Calculated properties

We ran PBEsol on HSE06 geometries on S_Ge-In_Ge in Ge-I (at the measured lattice, charge 0, spin 1/2, about C3v symmetry, nucleus: S with 3 Ge at 2.47 to 2.48 Å and 1 In at 2.65 Å, part of the defect, 2.47 Å from the atom with the most spin) (remark: the cell is far too small for this state; sensitive to the k-mesh) and found that its ³³S NQCC is 10.9 MHz and its Voronoi spin population of the atom is 0.048 electrons.

When S_O-F_O in low quartz (SiO2) (charge 0, spin 1/2, about C1 symmetry, nucleus: S with 2 Si at 2.07 to 2.11 Å, part of the defect, 2.11 Å from the atom with the most spin) is calculated with r2SCAN on HSE06 geometries (remark: this charge is never the stable one), the ³³S NQCC is 20.5 MHz and the Voronoi spin population of the atom is 0.130 electrons.

We ran PBEsol on HSE06 geometries on S_N-O_N in wurtzite AlN [P63mc] (charge +1, spin 1/2, about C1 symmetry, nucleus: S with 4 Al at 2.21 to 2.28 Å, part of the defect, 2.28 Å from the atom with the most spin) (remark: this charge is never the stable one) and found that its ³³S NQCC is -1.29 MHz and its Voronoi spin population of the atom is 0.000 electrons.

When S_O-In_Ga in beta-Ga2O3 [C2/m] (charge +1, spin 1/2, on the O site with 3 Ga at a mean 1.91 Å and the Ga site with 6 O at a mean 2.00 Å, about C1 symmetry, nucleus: S with 2 Ga at 2.23 to 2.34 Å, 1 O at 2.39 Å and 1 In at 2.53 Å, part of the defect and with the most spin) is calculated with HSE06 (remark: this charge is never the stable one), the ³³S NQCC is -29.2 MHz, the EFG asymmetry (Vxx − Vyy)/Vzz is 0.43, the Voronoi spin population of the atom is 0.473 electrons, the site-projected net spin of s character (PAW sphere) is 0.027 electrons, the spin-up minus spin-down p occupation in the atom's PAW sphere is 0.300 electrons and the d-orbital spin population in the atom's PAW sphere is 0.002 electrons.

We ran r2SCAN on HSE06 geometries on F_i-S_C in 4H-SiC (4H polytype, charge 0, spin 1/2, on the hexagonal site of C, about Cs symmetry, nucleus: S with 4 Si at 2.16 to 2.25 Å and 1 F at 2.26 Å, part of the defect, 2.16 Å from the atom with the most spin) (remark: probably depends on the cell's size) and found that its ³³S NQCC is 5.47 MHz and its Voronoi spin population of the atom is 0.022 electrons.